First-principles data

Ba₃HfTi₂O₉ (Pmm2), +1.6% uniaxial strain along [010], other dimensions held by PBEsol => calculated band gap 2.06 eV
ordered Hf₀.₅Zr₀.₅O₂ (Cmmm) by LDA => calculated band gap 3.56 eV